| formula | symmetry | system | theory | remark | result |
|---|---|---|---|---|---|
| Hf-O bond breaking by F⁻(aq) in HfO2 modeled as a Hf(OH)F2-OHf(OH)3 cluster | - | 3 additional explicit H₂O, etchant at 1 mol L⁻¹, path starting with binding of the new group at the metal center | LC-ωPBE-D3(BJ)/SMD//B3LYP-D4 | this method missed its lab check; the change with temperature is unreliable; the metal has fewer neighbors than in many solids, so may react far more easily than its film; the metal may hold too few waters; ωB97M-V's barriers on metals are below measured ones; forms with a further bridge, which can be much lower, were left out | log10 of the Eyring rate per bond in s⁻¹ (80 °C, 1 mol/L of etchant) 1.7 |
| bare CoSi2(111), ending in a Si-Co-Si trilayer | - | ordered monolayer of the carboxylic acid C9H18O2 (R-COOH → RCOO* + ½ H2, R = octyl), 4.1 molecules/nm², 2 per cell | rev-vdW-DF2 | - | number of gauche bonds in the tails 0 per cell; mean number of bonds to the surface 2 per molecule; mean bond length from the molecule's O to the surface's Si 1.83 Å; bond length from the molecule's O to the surface's Co 2.04 Å |
| α-cristobalite SiO2(101) with 4.9 single silanols per nm² | - | band of the antisymmetric N-C stretch of CH3 bonded to N (mixed with the rock of CH3 bonded to N; the 3rd highest in wavenumber of 3 such; one mode per cell) at the reacting site after the step Hf-O-H* + SiH(NMe2)3 → Hf-O-SiH(NMe2)2* + HNMe2 (earlier: HfCl4 binds at O-H and loses Cl as HCl, then H2O replaces the grafted group's Cl with OH, releasing HCl (three times)), 1.6 nm² cell | DFT-PBEsol | not checked against measurements; the product may have lower forms | infrared intensity (per cell, field normal to the surface) 8.5 km/mol |
| HfF4(-111) surface | - | reaction Hf(hfac)3* + F* → Hf vacancy + HfF(hfac)3(g) at a top Hf atom (originally bonded to 6 F), 1.78 nm² slab cell | r2SCAN+rVV10 | not checked against measurements; a state may be metastable | desorption energy of the etch product 3.09 eV |
| a-InGaO (In:Ga = 3:1) | - | O atom (bonded to 2 In and 1 Ga; 3.89 Å from the defect) at interstitial H (charge +1; as a hydroxyl; nearest metals Ga at 2.2 Å, In at 2.6 Å, In at 2.6 Å, In at 2.7 Å and In at 2.7 Å) | DFT-r2SCAN | not checked against measurements; a learned potential made the glass; without the cell's charged background, about 0.2 eV higher per unit of positive charge; with the core hole its sign may differ | initial-state O 1s binding-energy shift (relative to its element's mean in the defect-free film) 0.05 eV; initial-state O 1s binding-energy shift (relative to the same atom without the defect) 0.01 eV |
| the reaction AlHI* → AlH* + I* on Al-terminated Ni2Al3(10-11) | - | - | harmonic transition-state theory on RPBE//rev-vdW-DF2 | the saddle has no imaginary mode on a rigid slab | log10 of the forward rate constant in s⁻¹ (200 °C) 7.4; log10 of the forward rate constant in s⁻¹ (300 °C) 8.3; log10 of the forward rate constant in s⁻¹ (400 °C) 8.9; log10 of the backward rate constant in s⁻¹ (300 °C, per site at unit coverages) 5.2 |
| dissociation of adsorbed CH3CH2I into adsorbed CH3CHI and H on Br-precovered Mo(110) (5.3 Br atoms per nm²) | - | slab cell with a surface area of 1.12 nm² | harmonic transition-state theory on RPBE//rev-vdW-DF2 | the layer rearranges into a higher form than its reference, and a lower one may exist; the path may rise further; only an estimate, as no saddle converged; further bonds break past the saddle; the reactant is unbound in this method, so this means little | log10 of the forward rate constant in s⁻¹ (200 °C) -5.2; log10 of the forward rate constant in s⁻¹ (300 °C) -1.9; log10 of the forward rate constant in s⁻¹ (400 °C) 0.4 |
| α-Ga2O3 (R-3c) with Zr on 3.12% of the Ga sites (1.3×10²¹ cm⁻³) | - | periodic array of neutral dopants, at the undoped r2SCAN lattice, no spin-orbit coupling | HSE06 on r2SCAN geometries | this method missed its lab check | calculated change in the band gap (undoped host with as many electrons in jellium) -0.138 eV; optical effective mass (undoped host with as many electrons in jellium) 0.411 m_e; unscreened plasma energy (undoped host with as many electrons in jellium) 2.08 eV |
| AlI3 on Al-terminated Al3Ta(110) with 17.9 Ta atoms per nm² preadsorbed | - | slab cell with a surface area of 1.4 nm² | r2SCAN+rVV10//rev-vdW-DF2 | the same calculation in rev-vdW-DF2 missed its lab check on clean surfaces; an adsorbed state may be short-lived; it may split as it lands | adsorption energy (negative if bound) -4.78 eV; change in adsorption energy from the clean surface (positive if weaker) -2.04 eV |
| AlN(10-10) fully covered with Al-OH and N-H groups (one OH per top Al, one H per top N) | - | N atom (bonded to 2 C and Hf; one of 4 alike) of intact adsorbed Hf(NMe2)4, coverage 1.08 × 10¹⁴ cm⁻² | PBEsol ΔSCF on r2SCAN+rVV10 geometries | not checked against measurements; the surface is metastable, as it has a lower form; at best metastable, as a reacted form is lower | core-level N 1s binding-energy shift (relative to N bonded to 2 C and Hf in gaseous Hf(NMe2)4) -1.10 eV |
| 4-atom Pd cluster on the Ti(0001) surface | - | lowest-energy geometry found, no chemical reaction with the support | RPBE | the same calculation in r2SCAN+rVV10 missed its lab check; a larger cell may hold a lower, longer shape; the slab's magnetism may be an artefact | binding energy per atom against isolated adatoms (positive if bound) 0.04 eV; energy to detach one atom as an isolated adatom -0.01 eV; binding energy per atom against free atoms (positive if bound) 4.27 eV; energy to split into adsorbed clusters of 2 and 2 atoms 0.04 eV |
| 4H-SiC | P63mc | Au on Si's site, 4H polytype, charge -2, spin 1/2, on the hexagonal site of Si, about Cs symmetry | PBEsol on HSE06 geometries | - | net spin on all the Au atoms 0.22 electrons; net spin on all the C atoms 0.66 electrons; net spin on all the Si atoms 0.12 electrons |
| amorphous oxide with a metal composition of In:Ga:Zn = 3:1:1 | - | O atom (bonded to 1 In, 1 Ga and 1 Zn; 3.07 Å from the defect) at an O vacancy (charge 0; the missing O was bonded to 2 In and 1 Ga; nearest metals In at 1.6 Å, Ga at 1.7 Å, In at 2.2 Å, In at 3.1 Å and Zn at 3.5 Å) | LAK on r2SCAN geometries | such values missed their lab check; a learned potential made the glass; the sign means little, as η is near 1 | quadrupole coupling C_Q of ¹⁷O 3.95 MHz |
| SiH3 adsorbate on the Si-terminated (011) surface of IrSi (axis setting b < a < c) precovered with 10.2 F atoms per nm² | - | slab cell with a surface area of 1.57 nm² | rev-vdW-DF2 | the surface itself rearranges; the layer rearranges into a lower form than its reference; an adsorbed state may be short-lived; the layer has a lower arrangement that the search missed; the search may have missed a lower arrangement of the layer; may include a further rebuilding of the surface | shortest bond from adsorbate Si to surface Ir 2.37 Å; shortest bond from adsorbate H to surface Ir 1.64 Å; longest Si-H bond length within the adsorbate 1.84 Å |
| Ag on W's site in amorphous Ru46W28N26 | - | mean over sites | RPBE on r2SCAN geometries | not checked against measurements; a learned potential made the glass; only 2 sites gave a value | substitution energy (against bulk Ag and bulk W) 2.02 eV |
| interstitial H in amorphous InGaZnO4 of low density (5.53 g/cm³) | - | mean over sites | HSE06 + transition-state theory with r2SCAN prefactors | a learned potential made the glass; not checked against measurements; in r2SCAN it would probably ionise first at some sites | log10 of the lowest-barrier hop's rate per second (charge -1, H moves among the metals, at 100 °C) 1.6; log10 of the lowest-barrier hop's rate per second (charge -1, H moves among the metals, at 250 °C) 4.9; log10 of the lowest-barrier hop's rate per second (charge -1, H moves among the metals, at 400 °C) 6.7 |